| Compound | Space group | Method | Plasma frequency [eV] | Rms Fermi velocity [×10⁵ m/s] | Resistivity times mean free path [×10⁻¹⁶ Ω m²] | Lowest plasma frequency [eV] | Highest plasma frequency [eV] | Resistivity times mean free path along best axis [×10⁻¹⁶ Ω m²] |
|---|---|---|---|---|---|---|---|---|
| Fe3MoV4 | Pmmm, orthorhombic | r2SCAN meta-GGA | 4.86 | 4.07 | 9.09 | 4.61 | 5.00 | 8.45 |
| TiZr14Sc | Amm2, orthorhombic | r2SCAN meta-GGA | 2.03 | 1.74 | 22.9 | 1.77 | 2.29 | 17.2 |